Calculated properties

When a free-standing 2D crystal of CdNi2Br6 (+2% in-plane uniaxial strain perpendicular to the shortest lattice vector, other dimensions fixed) is calculated with MACE-MPA-0 (machine-learned potential), the strain energy E_s is 1.828 meV/atom and the σ_2D (uniaxial, tensile positive) is 0.676 N/m.